First-principles data

| Compound | Space group | Case | Theory | Remark | Common logarithm of the vacancy content per matrix atom that puts half of the F in F–vacancy complexes at 100 °C | Common logarithm of the vacancy content per matrix atom that puts half of the F in F–vacancy complexes at 400 °C | Common logarithm of the vacancy content per matrix atom that puts half of the F in F–vacancy complexes at 800 °C |
|---|---|---|---|---|---|---|---|
| VSi2 | P6222 | F trapped at a vacancy of V | r2SCAN+rVV10 on rescaled r2SCAN geometries | not checked against measurements | -37.8 | -21.4 | -13.8 |